Computed values

compound & symmetry & theory & reflectance at 589 nm [%] & refractive index at 589 nm & extinction coefficient at 589 nm & refractive index at 193 nm & extinction coefficient at 193 nm \\
\hline
TaCu3 & Pmmn & BEEF-vdW & 57.81 & 3.392 & 3.588 & 1.583 & 2.127 \\